SnPt₂SSe₅ [Cm], two-dimensional structure, 1 layer / PBE+D3(BJ) / avg. NN distance rNN 2.501 Å / out-of-plane distance between the outermost atoms 3.057 Å / length of lattice vector a 3.715 Å / cell length b 19.20 Å
SbBN₂ [R3m], (11-20) surface plane, 4.3 Å film / PBEsol (remark: doubtful: the cells may differ in a second way, such as a distortion that only some of them made, so their differences needn't come from the stated change) / avg. NN distance rNN 1.630 Å / slab thickness d between the centres of the outermost atoms 3.595 Å / shortest interatomic distance 1.447 Å
WMoS4 [Cm], sheet, 1 layer / PBE+D3(BJ) / avg. NN distance rNN 2.405 Å / out-of-plane distance between the outermost atoms 3.143 Å / length of lattice vector a 3.156 Å / cell length b 5.468 Å
Li₃Al₂GaO₆ (lithium aluminum gallium oxide) [P31m], (10-10) surface plane, 13.9 Å film / PBE / avg. NN distance rNN 1.786 Å / slab thickness d between the centres of the outermost atoms 12.91 Å / shortest interatomic distance 1.666 Å
gallium phosphate (GaPO₄) [I-4], (100) surface plane, 4.9 Å film / PBEsol / avg. NN distance rNN 1.582 Å / slab thickness d between the centres of the outermost atoms 4.325 Å / shortest interatomic distance 1.464 Å
GeBi2S2Te2 [R3m], sheet, 1 layer / rev-vdW-DF2 / avg. NN distance rNN 2.871 Å / out-of-plane distance between the outermost atoms 10.69 Å / length of lattice vector a 4.130 Å
B₂NP [R3m], (11-20) surface plane, 8.7 Å film / PBE / avg. NN distance rNN 1.638 Å / slab thickness d between the centres of the outermost atoms 8.145 Å / shortest interatomic distance 1.487 Å
chalcopyrite copper indium telluride, (110) surface plane, 8.7 Å film / LDA / avg. NN distance rNN 2.543 Å / slab thickness d between the centres of the outermost atoms 6.907 Å / shortest interatomic distance 2.446 Å
CuNbO3 [R-3c], (11-20) surface, 5.1 Å film / PBEsol / avg. NN distance rNN 1.862 Å / slab thickness d between the centres of the outermost atoms 4.670 Å / shortest interatomic distance 1.798 Å
Al-Cu compound AlCu [P-6m2], (11-20) surface plane, 9.8 Å film / PBE / avg. NN distance rNN 2.510 Å / slab thickness d between the centres of the outermost atoms 8.370 Å / shortest interatomic distance 2.465 Å
NbWSi₄ (niobium tungsten silicide), slab model of the (100) surface, about 8 Å thick ({001} on the underlying tetragonal axes), with As for the outermost Si / PBEsol / avg. NN distance rNN 2.629 Å / out-of-plane distance between the outermost atoms 6.834 Å / minimum distance d_min from a substitution site to any atom in the rest of the slab 2.651 Å
Ir2Cu [I4/mcm], (101) surface, 5.3 Å film / PBEsol / avg. NN distance rNN 2.445 Å / slab thickness d between the centres of the outermost atoms 4.500 Å / shortest interatomic distance 2.348 Å